Compound & Symmetry & Case & Theory & Remark & Result \\
\hline
non-crystalline In–Ga–Zn oxide with [In]:[Ga]:[Zn] = 2:1:2 & - & O atom (of those within 4 Å) whose 1s level changes most at an O vacancy (charge 0) & LAK with a full core hole on r2SCAN geometries & such values missed their lab check; a learned potential made the glass; some sites may ionize in a larger cell & E_centroid (O K-edge XAS, 528–548 eV, 1 eV broadening, calibrated to expt. ZnO peak, avg. of 16 sites) 538.54 eV; minimum over 16 sites of the intensity-weighted mean energy of the O K-edge absorption in the 528–548 eV range, with 1 eV broadening and calibration to the measured ZnO peak 538.08 eV; highest O K-edge XAS centroid among 16 sites (528–548 eV window, 1 eV broadening, aligned to the experimental peak of ZnO) 539.14 eV; dispersion (1 s.d.) of oxygen K-edge X-ray absorption centroids across 16 sites 0.29 eV; E_centroid (O K-edge XAS, 528–548 eV, 1 eV broadening, calibrated to expt. ZnO peak, avg. of the 4 sites bonded to 2 Ga + 1 Zn) 538.69 eV; E_centroid (O K-edge XAS, 528–548 eV, 1 eV broadening, calibrated to expt. ZnO peak, avg. of the 4 sites bonded to 2 In + 2 Zn) 538.45 eV \\
amorphous HfO2 with 6.7 OH/nm² & - & reaction O-H* + AlMe2(OiPr) → O-AlMe(OiPr)* + CH4 (first ligand exchange), A = 1.19 nm² per surface cell & transition-state theory on RPBE//r2SCAN+rVV10 & r2SCAN+rVV10 missed its lab check on barriers; one patch of a glass that a learned potential made & log k (base 10, s⁻¹) referenced to the adsorbed state, T = 100 °C -0.5; log k (base 10, s⁻¹) referenced to the adsorbed state, T = 200 °C 2.1; log k (base 10, s⁻¹) referenced to the adsorbed state, T = 300 °C 3.8; log k (base 10, s⁻¹) referenced to the adsorbed state, T = 400 °C 5.0 \\
diamond-cubic Ge & Fd-3m, no. 227 & substitutional Sn impurity (Sn_Ge), BTE-RTA at 300 K, neutral defect density of 1e20 cm^-3 & PBEsol (partly with r2SCAN force constants) + T-matrix and Boltzmann transport & the same calculation in r2SCAN missed its lab check; the host's gap nearly or wholly closes in this functional & phonon frequency at 50% cumulative lattice thermal conductivity 1.1 THz; phonon mean free path (MFP) at which cumulative κ reaches 50% of the total 660 nm \\
O atom elimination from RuOCl4 upon gas-phase electron capture to leave the RuCl4⁻ anion & - & - & CCSD(T)//ωB97X-D3(BJ) & not checked against measurements; a large triples correction & thermochemical threshold at 0 K -0.76 eV \\
underdense amorphous InGaZnO4 of density 5.53 g/cm³ & - & O atom (bonded to 1 In, 1 Ga and 1 Zn; 3.14 Å from the defect) at an O vacancy holding one H (charge +1; as H on metal; the missing O was bonded to 2 In, 1 Ga and 1 Zn; nearest metals Ga at 1.7 Å, Zn at 2.0 Å, In at 2.6 Å, In at 2.9 Å and Ga at 3.2 Å) & r²SCAN & such values missed their lab check; a learned potential made the glass & NQCC C_Q for ¹⁷O 5.77 MHz; η (EFG) 0.13 \\
free-standing ZrO2 slab (parent phase: tetragonal P42/nmc, orientation: (001), cation layers: 8) & - & pristine surface, indexed using lattice parameters 3.6, 3.6 and 5.2 Å & r2SCAN+rVV10 & not checked against measurements; the k-mesh can miss a band edge & E_vac − E_VBM averaged over both surfaces 7.60 eV; mean electron affinity of the two faces 3.69 eV; computed band gap (counting any surface states) 3.91 eV \\
adsorbed AlCp(CH3CH(CH2)CH3)2 on the Al–Ni-terminated (110) surface of NiAl & - & - & rev-vdW-DF2 & this method missed its lab check; some starts fell apart, so it may be short-lived & ΔEf (reference: Al(CH3CH(CH2)CH3)2Cp gas) -1.14 eV; reaction energy of formation from solid aluminum, gaseous CH4 and gaseous H2 9.76 eV \\
neutral Zr atom interacting with a neutral Tl atom in vacuum & - & b = 0 trajectory on the lowest electronic state found, as a function of relative translational energy & scalar-relativistic r2SCAN & not checked against measurements; r2SCAN's free Zr atom has a configuration that isn't the lowest in CCSD(T); lacks spin-orbit coupling, which matters here & minimum approach distance at an energy of 1 eV 2.204 Å; minimum approach distance at an energy of 3 eV 2.074 Å; minimum approach distance at an energy of 10 eV 1.831 Å; minimum approach distance at an energy of 30 eV 1.557 Å; minimum approach distance at an energy of 100 eV 1.245 Å \\
gaseous AlCl(NH2) & - & name: amidochloroaluminium & binary-encounter-Bethe (BEB) theory on Hartree-Fock orbitals with an ωB97M-V threshold & not checked against measurements & total electron ionization cross section at 10 eV 0.309 Å²; total electron ionization cross section at 12 eV 0.703 Å²; total electron ionization cross section at 15 eV 1.88 Å²; total electron ionization cross section at 20 eV 3.97 Å²; total electron ionization cross section at 30 eV 6.62 Å²; total electron ionization cross section at 50 eV 8.55 Å² \\
B2 RuGa & Pm-3m, no. 221 & monocrystalline with (110) top facet, current flow in the plane of that facet and normal to [001], zero surface specularity & r2SCAN + a Boltzmann size-effect model & not checked against measurements; its bulk resistivity comes from a calculation that missed its lab check & film resistivity ρ at t = 5 nm, T = 295 K 17.3 μΩ-cm; film resistivity ρ at t = 10 nm, T = 295 K 13.7 μΩ-cm; film resistivity ρ at t = 20 nm, T = 295 K 11.9 μΩ-cm \\
amorphous SiO2 with 4.1 OH/nm² & - & reaction [C7H18NO2Si]* + Ru(tmm)(CO)3 → [C7H18NO2Si]Ru(tmm)(CO)2* + CO (Ru(tmm)(CO)3 = tricarbonyl(trimethylenemethane)ruthenium) at a full inhibitor layer of (3-aminopropyl)triethoxysilane (bound by APTES + H* → SiC7H18NO2* + C2H6O; 1.4 per nm²), A = 1.45 nm² per cell & rev-vdW-DF2//r2SCAN+rVV10 & not checked against measurements; one patch of a glass that a learned potential made; other bonds change too; the slab has a lower form & reaction energy to the adsorbed products, relative to the separated reactants 0.29 eV; overall reaction energy, separated reactants to separated products 0.30 eV \\
C in place of one Si atom 5.4 Å below the Si-terminated C49-TiSi2(021) surface & - & axes a < c < b & BEEF-vdW on rescaled rev-vdW-DF2 geometries & the same calculation in rev-vdW-DF2 missed its lab check on pure metals; the real surface would probably be partly covered by its own adatoms & substitutional incorporation energy (C supplied by gaseous CH4 minus 2 H2, displaced Si going to crystalline Si) 3.02 eV \\
NH adsorbed on Co/Si-terminated CoSi2(110) & - & in-plane cell area 1.21 nm² & RPBE//rev-vdW-DF2 & not checked against measurements; the surface itself rearranges; the thin slab's top layer has slid & mean formation energy per adsorbate at 15.7 per nm², against NH3(g) and H2(g) 0.42 eV \\
neutral Hf atom interacting with a neutral Os atom in vacuum & - & b = 0 trajectory on the lowest electronic state found, as a function of relative translational energy & scalar-relativistic ωB97M-V & not checked against measurements & minimum approach distance at an energy of 300 eV 0.976 Å; minimum approach distance at an energy of 1000 eV 0.756 Å; minimum approach distance at an energy of 3000 eV 0.577 Å \\
L12 Ni3Ge & Pm-3m & r2SCAN structure & LAK + Boltzmann transport with a constant mean free path & the same calculation in r2SCAN missed its lab check; the mean Hall coefficient's sign depends on the scattering that is assumed & ordinary RH at 295 K (low-field limit, negative if electron-like) 0.534 ×10⁻¹⁰ m³/C \\
sinoite (Si2N2O) & - & Zn atom occupying a Si lattice site (Zn_Si), charge 0, spin 1, about C1 symmetry, nucleus: N with 2 Si at 1.73 to 1.74 Å and 1 Zn at 1.99 Å, with the most spin, mean of 2 alike & DD-PBE0 on HSE06 geometries & - & isotropic ¹⁴N hfcc 14.0 MHz; axial part b of the ¹⁴N hyperfine interaction (A∥ = a_iso + 2b) 19.2 MHz; ¹⁴N nuclear quadrupole coupling constant 5.10 MHz; site spin magnetisation (Voronoi-cell integration) 0.827 electrons \\
LaMg2Cu9 & P6_3/mmc, no. 194 & geometry optimized at the r²SCAN level & GGA-PBEsol & - & vF (Fermi-surface average) 4.65 ×10⁵ m/s \\
dissociative attachment (e + Cd(OH) → OH⁻ + Cd, gas phase) & - & - & ωB97M-V//ωB97X-D3(BJ) & not checked against measurements & thermochemical threshold at 0 K -0.30 eV \\
atomic H on the stepped Ir(211) surface & - & 1.4 H atoms per nm², energetically preferred site & RPBE on rescaled rev-vdW-DF2 geometries & the same calculation in rev-vdW-DF2 missed its lab check on pure metals & Ead of H with μ_H = ½ E(H2) (gas-phase molecule, Ead < 0 exothermic) -0.63 eV \\
gaseous Mo(CO)(PF3) & - & name: carbonyl(trifluorophosphine)molybdenum & ωB97M-V//ωB97X-D3(BJ) & a ground state's spin is unsure & energy change of the cation on relaxation from the neutral geometry -0.75 eV \\
the gas-phase reaction Zn(NH2)2 → Zn(NH2) + NH2 & - & - & ωB97M(2)//PBE0-D3(BJ) & not checked against measurements & BDE at 298 K 363.2 kJ/mol \\
Ru(0001)/a-W2N/Ru(0001) sandwich with a roughly 10 Å melt-quenched W2N layer between hcp Ru electrodes & - & mean across 3 small structures, listed from the bottom, parallel close-packed rows & r²SCAN & this method missed its lab check; a learned potential made the glass; it has moments that may be an artifact & W_sep (rigid) at the weakest rigid cut 5.18 J m-2; relaxed separation work at the cut weakest under rigid separation 3.51 J m-2 \\
gas-phase reaction NiCl2(OH2) → NiCl2 + H2O & - & - & r2SCAN-D4//PBE0-D3(BJ) & this method missed its lab check & BDE at 298 K 74.2 kJ/mol \\
phosphosilicate glass (PSG) with P:Si = 1:8 (Si32P4O74 model) & - & one NO molecule, at rest in the deepest energy well of a single cell, centered 3.12 Å from the closest atom of the undisturbed matrix, with a closest O–O contact of 3.08 Å & r2SCAN+rVV10 & the glass is a bond-switching model; the search can miss sites where the gas takes an electron or reacts & highest harmonic frequency of the guest (host atoms fixed) 1990 1/cm; 2nd highest harmonic frequency from the guest-only partial Hessian 110 1/cm; 3rd highest guest harmonic frequency in the frozen-host approximation 90 1/cm; harmonic wavenumber ν̃ of the 4th highest guest mode in a rigid glass matrix 80 1/cm; harmonic wavenumber ν̃ of the 5th highest guest mode in a rigid glass matrix 40 1/cm; harmonic wavenumber ν̃ of the 6th highest guest mode in a rigid glass matrix 30 1/cm \\